When chalcopyrite CuAlS$_{2}$ is calculated with OFR2, the formation energy is -0.87 eV atom⁻¹.
We ran BEEF-vdW on Cs2 Pd1 Se8 (space group I4$_{1}$/acd, No. 142) and found that its formation energy is -0.52 eV atom⁻¹.
When Se5 Th2 (space group Pbcn, No. 60) is calculated with SCAN, the formation energy is -1.72 eV atom⁻¹.
We ran HSE06+D3 on antifluorite K2O (space group Fm-3m) and found that its formation energy is -1.18 eV atom⁻¹. Measurements on it find a formation enthalpy of -363 kJ/mol (cubic).
When Ba2 In2 Se5 (space group Pbca, No. 61) is calculated with vdW-DF2, the formation energy is -1.32 eV atom⁻¹.
When rhodochrosite (manganese(II) carbonate) (space group R-3c) is calculated with r2SCAN+rVV10, the formation energy is -1.78 eV atom⁻¹. Experimentally, it has a formation enthalpy of -1.855 eV/atom (MgCO3 type, 298 K).
We ran PBE0 on Ga4 Mn1 (space group Im-3m, No. 229) and found that its formation energy is 0.00 eV atom⁻¹.
When α-TeO2 (space group P41212) is calculated with DFT (LDA), the formation energy is -1.29 eV atom⁻¹. When it is measured, the formation enthalpy is -77.3 kcal/mol (298 K).